Simulation summary

compound & symmetry & case & theory & remark & electron effective mass m* [mₑ] \\
\hline
Zn$_{2}$AlPN$_{4}$ & I$\bar{4}$, tetragonal & - & optB88-vdW & - & 0.32 \\
ZnInAlSeTe$_{3}$ & P1, triclinic & - & DFT-PBEsol & doubtful & 0.13 \\
C$_{4}$H$_{9}$NO$_{2}$Se & P$\bar{1}$, triclinic & at 1.5 GPa & rVV10 & doubtful: the cell isn't fully relaxed & 1.93 \\
SrCa2In4O9 & R32 & - & DFT-PBEsol & - & 0.31 \\
InSbSSe$_{2}$ & P3m1, trigonal & +1% uniaxial strain along [11-20], other dimensions held & rev-vdW-DF2 & - & 0.16 \\
C$_{14}$H$_{14}$Cl$_{2}$N$_{2}$OZn & P$\bar{1}$, triclinic & - & rVV10 & doubtful: the cell isn't fully relaxed & 5.40 \\
wolframite-type GaTaO$_{4}$ & - & - & DFT-HSE06 & - & 0.85 \\
ordered InTe$_{0.25}$S$_{0.75}$ & P2$_{1}$, monoclinic & - & vdW-DF-C09 & - & 0.40 \\
ScGaO$_{3}$ & Pmn2$_{1}$, orthorhombic & - & DFT-r2SCAN & - & 1.57 \\
NaBrF$_{6}$ & R$\bar{3}$m, rhombohedral & - & EV93 & doubtful & 2.84 \\
CsIF$_{2}$ & P6$_{3}$/mmc, hexagonal & - & BEEF-vdW & - & 0.93 \\
CsZnBiBr$_{6}$ & P$\bar{3}$1c, trigonal & - & DFT-PBEsol & - & 0.90 \\
Sr$_{2}$Bi$_{2}$O$_{7}$ & C2/m, monoclinic & - & DFT-PBEsol & - & 0.44 \\
changchengite (IrBiS) & - & - & DFT-r2SCAN & - & 0.40 \\
NaC$_{9}$H$_{7}$O$_{7}$ & P$\bar{1}$, triclinic & - & DFT (LDA) & doubtful & 8.81 \\
Mg$_{2}$PbS$_{3}$ & P$\bar{3}$m1, trigonal & - & DFT-PBEsol & - & 0.37 \\